DFT results

Formula & Case & Method & Remark & Energy of the triplet relative to the singlet [kJ/mol] \\
\hline
gaseous Rh(OOH)Cl2 & - & r2SCAN-D4//ωB97X-D3(BJ) & a ground state's spin is unsure & -12.4 \\
gaseous Rh(OH)3 & - & PBE0-D3(BJ)//ωB97X-D3(BJ) & - & 32.8 \\
gaseous Mo(N(CH3)2)3(CH3) & - & PBE0-D3(BJ)//ωB97X-D3(BJ) & a ground state's spin is unsure & -3.3 \\
gaseous Ni(NH2NH)(dmap) & dmap: 1-dimethylamino-2-propoxide & r2SCAN-D4//ωB97X-V & - & 34.8 \\